DFT results

Crystal & System & Functional & Remark & ¹¹⁵In NQCC (C_Q) [MHz] & Asymmetry ηQ of the quadrupole coupling tensor \\
\hline
amorphous InGaZnO₄ quenched at 270 K/ps & In atom (bonded to 5 O; to 6 O without the defect; 2.26 Å from the defect) at an O vacancy (charge 0; the missing O was bonded to 2 In, 1 Ga and 1 Zn; nearest metals Ga at 1.6 Å, In at 1.9 Å, Zn at 2.0 Å, In at 2.3 Å and In at 3.6 Å) & r2SCAN meta-GGA & such values missed their lab check, which had only other elements; a learned potential made the glass & 222 & 0.39 \\